Simulation summary

According to r²SCAN+rVV10, C13H15NO2 (P-1) has a pressure coefficient of the band gap dE_g/dP of -103 meV/GPa, a calculated change in band gap per unit volumetric strain of 1.30 eV, a calculated direct-gap volume deformation potential a_V of 1.28 eV and a hydrostatic bulk modulus of 12.6 GPa.

According to r²SCAN+rVV10, Au₂SiSrTe₄ (I222) has a pressure coefficient of the band gap dE_g/dP of -293 meV/GPa, a calculated change in band gap per unit volumetric strain of 7.62 eV, a calculated direct-gap volume deformation potential a_V of 7.62 eV and a hydrostatic bulk modulus of 26.0 GPa.

At the r²SCAN+rVV10 level, C₂H₂₀CuLi₂N₆O₂₂P₆ (P1̄) shows a pressure coefficient of the band gap dE_g/dP of -54.8 meV/GPa, a calculated change in band gap per unit volumetric strain of 1.58 eV, a calculated direct-gap volume deformation potential a_V of 1.58 eV and a hydrostatic bulk modulus of 28.9 GPa.

According to r²SCAN+rVV10, cubic perovskite potassium calcium chloride has a pressure coefficient of the band gap dE_g/dP of 77.6 meV/GPa, a calculated change in band gap per unit volumetric strain of -2.22 eV, a calculated direct-gap volume deformation potential a_V of -2.16 eV and a hydrostatic bulk modulus of 28.6 GPa.

At the r2SCAN level, O₂PtRb (Cmcm) shows a pressure coefficient of the band gap dE_g/dP of 5.5 meV/GPa, a calculated change in band gap per unit volumetric strain of -0.11 eV, a calculated direct-gap volume deformation potential a_V of -0.09 eV, a logarithmic derivative of the magnetic moment with respect to volume of 0.10 and a hydrostatic bulk modulus of 19.4 GPa.

According to r²SCAN+U, maxwellite-type FFeNaO₄S has a pressure coefficient of the band gap dE_g/dP of 2.8 meV/GPa, a calculated change in band gap per unit volumetric strain of -0.18 eV, a calculated direct-gap volume deformation potential a_V of -0.25 eV, a logarithmic derivative of the magnetic moment with respect to volume of 0.03 and a hydrostatic bulk modulus of 62.5 GPa.

At the r²SCAN+U level, CrIrO₆Sn (P4₂nm) shows a pressure coefficient of the band gap dE_g/dP of -11.9 meV/GPa, a calculated change in band gap per unit volumetric strain of 2.69 eV, a calculated direct-gap volume deformation potential a_V of 2.76 eV, a logarithmic derivative of the magnetic moment with respect to volume of 0.65 and a hydrostatic bulk modulus of 226 GPa.

According to r2SCAN, calcium indium sulfide (P4₁22) has a pressure coefficient of the band gap dE_g/dP of 69.4 meV/GPa, a calculated change in band gap per unit volumetric strain of -4.75 eV, a calculated direct-gap volume deformation potential a_V of -4.75 eV and a hydrostatic bulk modulus of 68.5 GPa.

According to r²SCAN+rVV10, AsInSeZn (R3m) has a pressure coefficient of the band gap dE_g/dP of 51.0 meV/GPa, a calculated change in band gap per unit volumetric strain of -3.13 eV, a calculated direct-gap volume deformation potential a_V of -3.13 eV and a hydrostatic bulk modulus of 61.5 GPa.

At the r2SCAN level, BaNb2Xe5F22 (Fmmm) shows a pressure coefficient of the band gap dE_g/dP of -88.0 meV/GPa, a calculated change in band gap per unit volumetric strain of 1.52 eV and a hydrostatic bulk modulus of 17.3 GPa.

At the r²SCAN+U level, NiO₁₂P₄Zn (C2/c) shows a pressure coefficient of the band gap dE_g/dP of 18.3 meV/GPa, a calculated change in band gap per unit volumetric strain of -1.28 eV, a calculated direct-gap volume deformation potential a_V of -1.35 eV, a logarithmic derivative of the magnetic moment with respect to volume of -0.02 and a hydrostatic bulk modulus of 69.7 GPa.

According to r2SCAN, CaCu₆La₄S₁₀ (P1̄) has a pressure coefficient of the band gap dE_g/dP of -2.8 meV/GPa, a calculated change in band gap per unit volumetric strain of 0.21 eV, a calculated direct-gap volume deformation potential a_V of -0.59 eV and a hydrostatic bulk modulus of 75.5 GPa.

According to r2SCAN, Ba₄NaO₁₂Sb₃ (Im3̄m) has a pressure coefficient of the band gap dE_g/dP of 57.4 meV/GPa, a calculated change in band gap per unit volumetric strain of -6.86 eV and a hydrostatic bulk modulus of 119 GPa.

At the r²SCAN+U level, BaO₈P₂V (C2/m) shows a pressure coefficient of the band gap dE_g/dP of 13.3 meV/GPa, a calculated change in band gap per unit volumetric strain of -0.81 eV, a calculated direct-gap volume deformation potential a_V of -0.36 eV, a logarithmic derivative of the magnetic moment with respect to volume of 0.29 and a hydrostatic bulk modulus of 60.9 GPa.

According to r2SCAN, VSbO4 (I41md) has a pressure coefficient of the band gap dE_g/dP of 13.9 meV/GPa, a calculated change in band gap per unit volumetric strain of -3.00 eV, a calculated direct-gap volume deformation potential a_V of 0.81 eV, a logarithmic derivative of the magnetic moment with respect to volume of 0.14 and a hydrostatic bulk modulus of 217 GPa.

At the r²SCAN+rVV10 level, ZnCN₃H₆I₃ (P1) shows a pressure coefficient of the band gap dE_g/dP of 26.9 meV/GPa, a calculated change in band gap per unit volumetric strain of -0.32 eV, a calculated direct-gap volume deformation potential a_V of -0.22 eV and a hydrostatic bulk modulus of 11.9 GPa.